Simulation summary

## interstitial O in amorphous InGaZnO4 (cooled at 3 K/ps), at a site where it rests at charge 0 as a peroxide ion, with O bonded to Zn at 2.05 Å, In at 2.24 Å, In at 2.26 Å, and O bonded to In at 2.13 Å, In at 2.17 Å, Fermi level at the conduction band minimum, against ½O2
HISS results
remark: a learned potential made the glass; not checked against measurements, and a related check on crystals missed; one site in one model; includes a lasting rearrangement of the glass
defect formation energy E^f[X^q] for q = -2: -1.88 eV

## initially bare Si0.5Ge0.5(100), with buckled dimers (p(2×2)), after adsorbing 4.9 HCl per nm², reaction HCl(g) → HCl(surface, split or whole), 1.23 nm² cell
HSE06//r2SCAN+rVV10 results
remark: r2SCAN+rVV10 missed its lab check on metals; a rebuilt layer, which a real surface needn't reach; one random arrangement of the alloy
coverage-averaged reaction energy, 0 → this coverage: -1.81 eV
average ΔE of reaction over the coverage range from 3.3 per nm² to the present coverage: -0.72 eV